Sn at the Σ7 (321)[-111] symmetric tilt grain boundary in fcc Ir, substituting for Ir, 3.62 solute atoms per nm² by DFT (r2SCAN) -> min. Sn-Ir interatomic distance, d_min 2.55 Å, net Bader charge of the Sn solute atom 1.12 e, expansion normal to the boundary relative to the clean boundary 0.17 Å